Q: What does r2SCAN give for a Ga atom (bonded to 4 O; 3.27 Å from the defect) at an O vacancy holding two H (charge 0; as two H on metals; the missing O was bonded to 2 In and 1 Ga; nearest metals Ga at 1.8 Å, In at 2.1 Å, In at 2.4 Å, Ga at 3.4 Å and Zn at 3.5 Å) in amorphous multicomponent oxide with In, Ga and Zn cations in a mole ratio of 3:1:2 (remark: such values missed their lab check; a learned potential made the glass)?
A: The ⁷¹Ga NMR quadrupolar coupling parameter C_Q is -17.4 MHz and the electric-field-gradient (EFG) asymmetry η is 0.39.

Q: What does r2SCAN+rVV10 give for hexane adsorbed on bare Cu(111) (coverage 0.67 per nm², intact)?
A: The min. nonbonded d(H···Cu), H in adsorbate, Cu in surface is 2.41 Å and the largest change in d(C–H) from the free to the adsorbed molecule is 0.010 Å.